Calculated properties

When an added Ir atom in a-Zn2SiO4 (for q = +3, averaged over cells with only the lowest-energy site of each counted) is calculated with DFT-r2SCAN (remark: this method missed its lab check; a learned potential made the glass), the distance from Ir to its nearest neighbor is 1.94 Å. When one extra Ir atom in organosilicate glass (SiCOH) with a 1:1 methyl:Si ratio (for q = -1, averaged over cells with only the lowest-energy site of each counted) is calculated with DFT-r2SCAN (remark: this method missed its lab check; the glass is a bond-switching model), the distance from Ir to its nearest neighbor is 1.54 Å. When substitutional Ir on the Ta site at the 1/2⟨111⟩ edge dislocation in cubic Ta (tantalum) [Im-3m, cubic] (b = 1/2⟨111⟩, ξ ∥ ⟨112⟩, (110) glide plane, defect repeated periodically every 8.0 Å along the line) is calculated with DFT-PBEsol, the dNN(Ir) at the dislocation core is 2.53 Å, the net charge of Ir at the dislocation core from Löwdin population analysis is 0.34 e, the lowest-energy site to core center distance is 1.2 Å and the ΔV/V (Voronoi) of its most favorable site in the clean core is -3.2 %. When an extra Ir atom in organosilicate glass (SiCOH) with CH2 as a quarter of its bridges (charge +1, mean over cells' lowest sites) is calculated with DFT-r2SCAN (remark: this method missed its lab check; the glass is a bond-switching model), the distance from Ir to its nearest neighbor is 1.73 Å.